DFT results

Q: What does rev-vdW-DF2 give for the band of the bend of OH bonded to Hf and Si (one mode per cell) at the reacting site after the step O-HfI3* + H → O-HfI2* + HI (earlier: HfI4 binds at O-H and loses I as HI) on α-cristobalite SiO2(101) with 4.9 single silanols per nm² (1.6 nm² cell) (remark: such values missed their lab check in r2SCAN+rVV10; the product may have lower forms)?
A: The harmonic normal-mode frequency is 1100 cm-1.

Task: estimate the DFT-PBEsol result for the band of the twist of NH2 bonded to Hf and Si (mixed with the N-N stretch of NH2 bonded to Hf and N; wag of NH2 bonded to Hf and N; the higher in wavenumber of 2 such; 2 modes per cell) at the reacting site after the step N-HfCl3* + N2H4 → N-HfCl2(NHNH2)* + HCl (earlier: HfCl4 binds at N-H and loses Cl as HCl) on β-Si3N4(0001) (NH2: 6.0 nm⁻², NH: 6.0 nm⁻²) (A_cell = 1.5 nm²) (remark: such values missed their lab check in r2SCAN+rVV10; the product may have lower forms).
Answer: harmonic vibrational frequency (intensity-weighted average) 1015 cm-1

Task: estimate the rev-vdW-DF2 result for the band of the bend of OH bonded to Ti (mixed with the torsion of OH bonded to Ti; the 3rd highest in wavenumber of 4 such; 2 modes per cell) on hydroxylated anatase TiO2(001) surface (4.7 terminal OH/nm²) (A_cell = 1.3 nm²) (remark: such values missed their lab check in r2SCAN+rVV10; the real surface's full reconstruction is left out).
Answer: harmonic vibrational frequency (intensity-weighted average) 747 cm-1

Task: estimate the HSE06 at r2SCAN's lattice result for a defect pair of a Ca-on-Ga substitution and a S-on-N substitution in wurtzite gallium mononitride [#186] (charge 0, C3v symmetry, local vibrational mode: the highest of 2, 2-fold degenerate, in a phonon gap) (remark: its lab check passed, but had no case like this).
Answer: mode frequency (harmonic) 413 cm-1

Task: estimate the DFT-PBEsol result for the band of the O-H stretch of hydrogen-bonded OH bonded to Al and Hf (one mode per cell) at the reacting site after the step O-H* + Hf(NMe2)4 → O-Hf(NMe2)3* + HNMe2 on AlN(10-10) with 1 ML OH atop surface Al and 1 ML H atop surface N (one per site) (A_cell = 0.9 nm²) (remark: the product may have lower forms).
Answer: harmonic normal-mode frequency 3343 cm-1

Task: estimate the RPBE at r2SCAN's lattice result for a defect pair of a Si-on-Ga substitution and a missing As atom in CuAu-I ordered InGaAs2 (In and Ga in alternate (001) planes (the real alloy is mostly random), charge 0, Cs symmetry, local vibrational mode: the 3rd highest of 3) (remark: may lie within the host's longitudinal optical band).
Answer: harmonic vibrational frequency (64-site supercell, single k-point) 280 cm-1

Q: What does DFT-r2SCAN give for C on As's site next to interstitial H in zinc-blende AlAs [F-43m] (charge 0, C3v symmetry, local vibrational mode: the 6th highest of 9, mostly of atoms other than the defect's H and C, 2-fold degenerate, in a phonon gap) (remark: its lab check passed, but had no case like this)?
A: The mode frequency (harmonic) is 308 cm-1 and the harmonic LVM frequency ω after D-for-H substitution at the defect is 301 cm-1.

Q: What does r2SCAN+rVV10 give for the band of the C-H stretch of CH bonded to two C and Hf (8 modes per cell) at the reacting site after the step Si-H* + Hf(MeCp)2Me(OMe) → Si-Hf(MeCp)2(OMe)* + CH4 on (2×1)-reconstructed Si(100) surface with each dimer atom capped by a single H (A_cell = 1.2 nm²) (remark: the product may have lower forms)?
A: The harmonic vibrational frequency (intensity-weighted average) is 3221 cm-1, the Morse-corrected vibrational frequency is 3095 cm-1 and the harmonic frequency with H replaced by D is 2389 cm-1.

Q: What does rev-vdW-DF2 give for the band of the Mo-S stretch of S bonded to Ge and Mo (one mode per cell) at the reacting site after the step S-H* + MoO2Cl2 → S-MoO2Cl* + HCl on dimerized Ge(100)-(2×1) slab with one Ge–SH and one Ge–H bond per dimer (all Ge–SH on the same side of the row) (A_cell = 1.3 nm²) (remark: the product may have lower forms)?
A: The harmonic normal-mode frequency is 436 cm-1.

Q: What does rev-vdW-DF2 give for the band of the bend of SiH bonded to three Mo (the lower in wavenumber of 2 such; one mode per cell) at the reacting site after the step SiH4 → SiH3* + H* on bare (110)-oriented Mo (A_cell = 1.1 nm²) (remark: such values missed their lab check in r2SCAN+rVV10; the product may have lower forms)?
A: The harmonic normal-mode frequency is 480 cm-1.

Q: What does rev-vdW-DF2 give for the band of the Al-O stretch of OH bonded to two Al (one mode per cell) at the reacting site after the step O-HfCl3* + H2O → O-HfCl2(OH)* + HCl (earlier: HfCl4 binds at O-H and loses Cl as HCl) on hydroxylated (0001) surface of α-Al2O3 at a bridging OH coverage of 15.3 nm⁻² (A_cell = 1.4 nm²) (remark: such values missed their lab check in r2SCAN+rVV10; the product may have lower forms; less sure, as it couples to atoms that were held)?
A: The harmonic normal-mode frequency is 684 cm-1.

Task: estimate the PBEsol at r2SCAN's lattice result for Si on Y's site next to interstitial H in cubic Y2O3 [Ia-3] (charge 0, C3 symmetry, local vibrational mode: the 2nd highest of 4, a bend or wag of H across its bond to Si, 2-fold degenerate) (remark: the structure may be metastable in r2SCAN).
Answer: mode frequency (harmonic) 844 cm-1

Q: What does r2SCAN+rVV10 give for the band of the symmetric Si-C stretch of CH3 bonded to Si (one mode per cell) at the reacting site after the step SiMe2(NMe2)2 → SiMe2(NMe2)* + NMe2* on m-HfO2(-111) surface without adsorbates (A_cell = 1.3 nm²) (remark: such values missed their lab check in r2SCAN+rVV10; the product may have lower forms)?
A: The harmonic normal-mode frequency is 694 cm-1 and the harmonic frequency with H replaced by D is 598 cm-1.

Q: What does rev-vdW-DF2 give for the band of the O-C stretch of CH3 bonded to O (one mode per cell) at the reacting site before the step OMe* + H* → MeOH (earlier: MeOH dissociates at a bond to H) on bare (0001)-oriented Ru (A_cell = 1.0 nm²) (remark: such values missed their lab check in r2SCAN+rVV10)?
A: The harmonic normal-mode frequency is 975 cm-1.

Task: estimate the DFT-PBEsol result for the band of the symmetric Mo-O stretch of O bonded to Mo and Ni (one mode per cell) at the reacting site after the step MoO2Cl2 → MoO2Cl* + Cl* on bare (111)-oriented Ni (A_cell = 0.8 nm²) (remark: such values missed their lab check in r2SCAN+rVV10; the product may have lower forms).
Answer: harmonic normal-mode frequency 826 cm-1

Task: estimate the rev-vdW-DF2 result for the band of the Al-Si stretch of Si bonded to Al and three C (mixed with the motion of the slab's own bonds; 2 modes per cell) at the reacting site before the step SiMe3* → SiMe2* + Me* (earlier: SiMe3(NMe2) dissociates at its bond to NMe2) on bare (111)-oriented Al (A_cell = 1.1 nm²) (remark: such values missed their lab check in r2SCAN+rVV10).
Answer: harmonic vibrational frequency (intensity-weighted average) 359 cm-1

Task: estimate the rev-vdW-DF2 result for the band of the bend of CH bonded to two C and W (mixed with the C-C stretch of CH bonded to two C and W; the 7th highest in wavenumber of 7 such; 3 modes per cell) at the reacting site after the step aniline → NHPh* + H* (aniline dissociates at a bond to H) on bare (110)-oriented W (A_cell = 1.1 nm²) (remark: such values missed their lab check in r2SCAN+rVV10; the product may have lower forms).
Answer: harmonic vibrational frequency (intensity-weighted average) 696 cm-1

Q: What does DFT-PBEsol give for the band of the symmetric C-H stretch of CH3 bonded to N (2 modes per cell) at the reacting site after the step SiMe3(NMe2) → SiMe3* + NMe2* on bare (111)-oriented Au (A_cell = 1.2 nm²) (remark: such values missed their lab check in r2SCAN+rVV10; the real surface's full reconstruction is left out; the product may have lower forms)?
A: The harmonic vibrational frequency (intensity-weighted average) is 2828 cm-1.

Q: What does DFT-r2SCAN give for a defect pair of a B-on-Mg substitution and a missing O atom in MgO (magnesium monoxide) [#225] (charge +2, Cs symmetry, local vibrational mode: the 2nd highest of 4) (remark: its lab check passed, but had no case like this)?
A: The mode frequency (harmonic) is 1137 cm-1 and the ω_harm (defect B: ¹¹B → ¹⁰B) is 1179 cm-1.

Q: What does DFT-r2SCAN give for Ag on Cd's site next to P on Te's site in zinc-blende CdTe [F-43m] (charge -1, C3v symmetry, local vibrational mode: the 2nd highest of 2) (remark: a nearby empty level may soften the modes too much)?
A: The mode frequency (harmonic) is 236 cm-1 and the harmonic vibrational frequency (64-site supercell, single k-point) is 244 cm-1.